Formula, Space group, Case, Theory, Remark, Result
Sc6Sb5Se, C2/m, "(010) surface, 6.1 Å film", HSE06 hybrid DFT, doubtful: it includes the strain energy of another functional's geometry, surface formation energy 1.2 J m⁻²
Zr2Mg(10-11) surface, C2/m, 5.5 Å thick film, EAM (force field), doubtful, surface formation energy 1.3 J m⁻²
Sc2Ir6B, Fm-3m, "(111) surface, 4.6 Å film", HSE06 hybrid DFT, -, DOS within ~0.2 eV of EF 0.589 states/eV per atom
WNb2HfC3, R3m, "Zr dopant on a Nb site (3-fold site), 1 of 14 replaced", HSE06 hybrid DFT, -, energy of substitution 0.2 eV